- YSb3S6 [P21/m], start: HSE06: G0W0 from HSE06 smallest direct quasiparticle gap from G0W0 on top of HSE06 1.83 eV, minimum direct gap minus fundamental gap (G0W0 on HSE06) 0.00 eV
- RaMo<sub>2</sub>TeO<sub>9</sub> [P2<sub>1</sub>]: G0W0 from HSE06 smallest direct quasiparticle gap from G0W0 on top of HSE06 5.19 eV, minimum direct gap minus fundamental gap (G0W0 on HSE06) 0.04 eV
- Rb2LiNbSe4 [Fddd]: G0W0 from HSE06 smallest direct quasiparticle gap from G0W0 on top of HSE06 3.44 eV, minimum direct gap minus fundamental gap (G0W0 on HSE06) 0.06 eV
- Pd2P2O7 [C2/c]: G0W0 from HSE06 smallest direct quasiparticle gap from G0W0 on top of HSE06 4.37 eV, minimum direct gap minus fundamental gap (G0W0 on HSE06) 0.09 eV